compound  symmetry  functional  result
monoclinic Al3YZn2  C2/m, No. 12  r2SCAN meta-GGA  average Bader charge of Y 1.52 e; average Bader charge of Zn -1.00 e; average Bader charge of Al 0.16 e
orthorhombic AgGeS3Sc  Pnma, No. 62  r2SCAN meta-GGA  average Bader charge of Ag 0.39 e; average Bader charge of Sc 1.85 e; average Bader charge of Ge 0.84 e; average Bader charge of S -1.02 e
tetragonal AgCuI4Tl2  I-42m, No. 121  r²SCAN+rVV10  average Bader charge of Tl 0.60 e; average Bader charge of Ag 0.34 e; average Bader charge of Cu 0.39 e; average Bader charge of I -0.48 e
cubic Br6Cs2EuLi  Fm-3m, No. 225  r²SCAN+rVV10  average Bader charge of Cs 0.86 e; average Bader charge of Li 0.91 e; average Bader charge of Eu 1.85 e; average Bader charge of Br -0.75 e